Calculated properties

BiTlSeTe (No. 160), (11-20) surface, 6.5 Å thick film | LDA | surface energy σ 0.56 J m⁻²
Ni2TiBaSb2 (No. 160), (11-20) surface, 4.3 Å thick film | PBE (remark: doubtful: it includes the strain energy of another functional's geometry) | surface energy σ 0.82 J m⁻²
K4SeTe (R-3m), (11-20) surface, 8.3 Å film | PBE (remark: doubtful: it includes the strain energy of another functional's geometry) | surface energy σ 0.23 J m⁻²
LiCl (P63mc), (11-20) surface, 9.8 Å film | r2SCAN+D4 (remark: doubtful: it includes the strain energy of another functional's geometry) | surface energy σ 0.29 J m⁻²
NiSi2 (Fm-3m), (110) surface, 11.4 Å film | revPBE (remark: doubtful: it includes the strain energy of another functional's geometry) | surface energy σ 0.96 J m⁻²
FeSb2 (No. 58), (001) surface, 6.2 Å thick film | MACE-MPA-0 (machine-learned potential) | surface energy σ 0.94 J m⁻²
CuGaSSe (Cc), (010) surface, 3.8 Å film | LDA (remark: doubtful: it includes the strain energy of another functional's geometry) | surface energy σ 0.51 J m⁻²
hexagonal close-packed Ag, (10-10) surface, 14.9 Å thick film | PET-MAD-S 1.6 (machine-learned potential) | surface energy σ 0.95 J m⁻²; vs observed: Ag (Fm-3m): mean surface energy 1.14 J/m²